{"formula": "Ba2ZrCrO6", "sg": "Fm-3m", "xc": "DFT (r2SCAN)", "a [Å]": 8.102}
{"formula": "A15 niobium-germanium", "case": "aluminum-for-niobium substitution, on 1 of 24 sublattice sites", "xc": "DFT (r2SCAN)", "a [Å]": 5.143, "⟨d⟩ from the doped site to its 14 NNs [Å]": 3.013, "lattice volume change on a per-atom basis [%]": -0.216}
{"formula": "GeBi2Te4", "sg": "R-3m", "case": "yttrium-for-bismuth substitution, x_Y = 7.14%", "xc": "r²SCAN+rVV10", "a [Å]": 4.335, "c [Å]": 41.98, "⟨d⟩ from the doped site to its 6 NNs [Å]": 3.093, "lattice volume change on a per-atom basis [%]": 0.119}
{"formula": "V2NbMoS8", "sg": "Imm2", "case": "Cd substituting for V, 1 in 4", "xc": "rVV10", "a [Å]": 3.315, "unit-cell parameter b [Å]": 24.34, "c [Å]": 5.745, "⟨d⟩ from the doped site to its 6 NNs [Å]": 2.615, "lattice volume change on a per-atom basis [%]": 3.656}